Q: What does r2SCAN give for a (010)-oriented Cr4Ni surface in Fmmm (7.7 Å slab)?
A: The E_vac − EF is 4.87 eV.

Task: estimate the r2SCAN result for Ba2Sr3CaO6 in C2 (remark: doubtful).
Answer: effective mass of electrons 0.52 m_e